Calculations on dissolved Sb in NbN in P-6m2 (chemical-potential range limited by precipitation of the pure elements or by vacancies forming spontaneously, without other compounds as competing phases) with optB86b-vdW on r2SCAN geometries (remark: not checked against measurements; this route is in doubt) yield an equilibrium Ea for interstitial diffusion from the ground-state site, Nb-rich of 11.57 eV and an equilibrium Ea for interstitial diffusion from the ground-state site, N-rich of 14.24 eV.